Computed values

Within r²SCAN+rVV10, CaCsSCl in R3m, #160 (remark: without LO-TO splitting) is found to have a highest Γ-point phonon frequency of 264 cm-1.
Within rVV10, Hg2SbI2 in P-1, #2 (remark: without LO-TO splitting) is found to have a highest Γ-point phonon frequency of 164 cm-1.
SrCu2Sn2 in C2/m, #12 was studied in PBEsol (remark: without LO-TO splitting), where its highest Γ-point phonon frequency equals 210 cm-1.
Within PBEsol, AgCu3 in Pmmm (remark: without LO-TO splitting) is found to have a highest Γ-point phonon frequency of 234 cm-1.